Computed values

Calculations on CsTlIrF<sub>6</sub> in P312, No. 149 with r2SCAN meta-GGA yield an electron mass (in the ab plane) of 18 m_e.

Calculations on Ba<sub>2</sub>Pd<sub>2</sub>In in Cmmm, No. 65 with r2SCAN meta-GGA yield an elastic constant (C11) of 53.7 GPa, an elastic constant (C12) of 33.7 GPa, an elastic constant (C13) of 34.0 GPa, an elastic constant (C22) of 77.0 GPa, an elastic constant (C23) of 27.3 GPa and an elastic constant (C33) of 62.8 GPa.

Calculations on Y<sub>8</sub>Pt<sub>3</sub>AsTe<sub>4</sub> in R-3m, No. 166 with r2SCAN+rVV10 yield a calculated band gap of 0.00 eV.

Calculations on ScPd<sub>2</sub>ZnAl<sub>2</sub> in P-3m1, No. 164 with r2SCAN meta-GGA yield a quadrupole coupling size (Pd) of 96.1 MHz, a highest NQR line (Pd) of 28.8 MHz, a field gradient Vzz (Zn) of -2.68 ×10²¹ V/m², a field gradient's asymmetry (Zn) of 0.00, a quadrupole coupling size (Zn) of 7.91 MHz and a highest NQR line (Zn) of 2.37 MHz.